DFT results

* ditantalum pentoxide (Ta$_2$O$_5$) (space group Cmmm, #65), substitutional In on the Ta site, substitution level 1/12: revTPSS (remark: doubtful: it includes the strain energy of another functional's geometry) substitution energy 8.1 eV
* cuprous hexafluoroantimonate (CuSbF$_6$) (space group P$\bar{3}$1c, #163), substitutional Mg on the Cu site, substitution level 1/6: HSE12 density of states within about 0.4 eV of the Fermi level 0.057 states/eV per atom
* MgPtAl5 (space group P4/mmm), Ga substituting for Al (11-fold site), 1 in 20: r2SCAN meta-GGA lattice constant a 4.219 Å, lattice constant c 6.788 Å, mean distance from the doped site to its 11 nearest neighbours 2.858 Å, change in volume per atom 0.024 %
* cubic perovskite rubidium magnesium trichloride, neutral vacancy on the Cl sublattice, 40-atom supercell, elemental reference states: DFT-LDA (remark: doubtful: it includes the strain energy of another functional's geometry) formation energy 4.7 eV
* Zn$_2$PBr (space group I$\bar{4}$2d, #122), substitutional Sb on the P site, substitution level 1/10: DD-r²SCANH computed widest gap near the Fermi level 3.079 eV, computed gap between filled and empty levels 3.079 eV
* Al2PAs (space group Pca21), (100) surface, 3.4 Å film: HSE06 hybrid DFT computed smallest direct gap 2.924 eV
* RbGaPH (space group P3m1): optB88-vdW computed widest gap near the Fermi level 1.579 eV, computed gap between filled and empty levels 1.579 eV
* Ca3Sn2PbHg3O6Cl6 (space group Cm): DFT (PBEsol) shear modulus (Hill average) 17.82 GPa, Young's modulus (Hill average) 47.45 GPa, highest zone-centre vibration of the computed cell 591.1 cm⁻¹, energy of mixing from CaPbHgO2Cl2 and CaSnHgO2Cl2 in the Cm structure -3.156 meV/atom, Poisson's ratio (Hill average) 0.331, longitudinal speed of sound in a polycrystal 3.477 km/s
* monoclinic ordered Mg0.25Cd0.75Se0.25S0.25Te0.5 (space group Cm): TM computed band gap 1.1 eV
* MgSc$_5$Ni$_4$ (space group P4/mmm, #123), (101) surface, 12.4 Å thick film: HSE06 hybrid DFT computed band gap 0.0 eV
* Ti$_3$Au$_4$Al (space group I4/mmm, #139): DFT (PBEsol) volume 16 Å³/atom
* CaO$_3$ (space group Aea2, #41): DFT (PBEsol) bulk modulus 78 GPa